Within r²SCAN+U, MgV₃O₆ (P1) is found to have a band-gap shift per unit pressure of -48.4 meV/GPa, a calculated dE_g/d ln V of 3.51 eV, a calculated rate of change of the minimum vertical gap with the natural logarithm of volume of 3.23 eV, a normalized volume derivative of the magnetic moment, (V/M)(dM/dV) of 0.19 and a bulk modulus −V(∂P/∂V) of 72.5 GPa.